Relaxed structures from a DFT study of the gas-phase oxidative addition MoCl4 + Cl2 → MoCl6

They can include metastable forms and fragments. Learned potentials proposed many of the starting structures.

The reactants' complex (6 Cl and 1 Mo atoms, triplet), relaxed in ωB97X-D3(BJ):
7
pbc="F F F"
Mo -0.245 -0.363 -0.598
Cl 1.784 -0.709 -1.506
Cl -0.84 -1.589 1.171
Cl -1.502 -1.362 -2.161
Cl -1.119 1.69 -0.701
Cl 1.495 0.786 1.156
Cl 0.427 1.546 2.638
